Formula & Symmetry & Theory & Remark & Total magnetic moment per atom [μB/atom] \\
\hline
intermetallic ZrAl$_3$ & P6$_3$/mmc & r2SCAN meta-GGA & - & 0.00 \\
calcium tin germanide (Ca$_4$Sn$_3$Ge) & Pmm2 & DFT (PBEsol) & - & 0.00 \\
lithium magnesium sulfide (Li$_2$Mg$_5$S$_6$) & P4$_2$/nmc & r2SCAN meta-GGA & - & 0.00 \\
titanium gallium carbide (Ti$_4$GaC$_5$) & P3m1 & r2SCAN meta-GGA & the magnetic order is undecided & 0.05 \\
intermetallic TiV & Pm$\bar{3}$m & r2SCAN meta-GGA & - & 0.00 \\
Al$_{30}$HfNb$_3$Ta$_2$Zr$_4$ & I4mm & r2SCAN meta-GGA & - & 0.00 \\
half-Heusler FeSbTi & - & r2SCAN meta-GGA & - & 0.33 \\
B$_4$OSc$_3$ & R$\bar{3}$m & r2SCAN meta-GGA & - & 0.00 \\
anatase O$_2$Ti & - & r2SCAN meta-GGA & - & 0.00 \\
CN$_3$Y$_8$ & R$\bar{3}$m & r2SCAN+rVV10 & - & 0.00 \\
zinc manganese oxide (Zn$_2$MnO$_3$) & Cmc2$_1$ & r2SCAN meta-GGA & - & 0.00 \\
Hf5ZnB8 & Pmmm & r2SCAN meta-GGA & - & 0.00 \\
CsK2NaGe9 & I4mm & r2SCAN meta-GGA & - & 0.00 \\
thortveitite-type O$_7$V$_2$Zn$_2$ & - & DFT (PBEsol) & - & 0.00 \\
zirconium niobium aluminum carbide (ZrNb$_2$AlC$_2$) & P6$_3$/mmc & r2SCAN meta-GGA & - & 0.00 \\
rhombohedral ZnTi$_3$Hf$_2$B$_8$ & R$\bar{3}$m & DFT (PBEsol) & - & 0.00 \\